compound; theory; result
Ir (111) (Fm-3m)/SrZn2As2 (0001) (P-3m1); r2SCAN+rVV10; "minimum interfacial distance 2.46 Å; dipole potential step across the interface 1.55 eV"
AlInAs2 (001) (P-4m2) [zincblende (100)]/ZnSnAs2 (100) (I-42d), fit 3; r2SCAN+rVV10; minimum distance across the interface 2.42 Å
BaAg5 (0001) (P6/mmm)/Sr4As2O (001) (I4/mmm); r2SCAN+rVV10; "minimum interfacial distance 2.72 Å; dipole potential step across the interface 1.86 eV"
HfGe2 (001) (Cmcm)/SiO2 (100) (I-42d); r2SCAN+rVV10; minimum interfacial distance 1.88 Å